DFT results

According to hybrid DFT (HSE06), hafnium replacing yttrium in YAl₃N₄ (Cm, #8) (chemically ordered alloy) has a distance from the Hf atom to its nearest neighbour, N (charge +1) of 1.99 Å and a displacement of the Hf atom from the lattice site (charge +1) of 0.01 Å.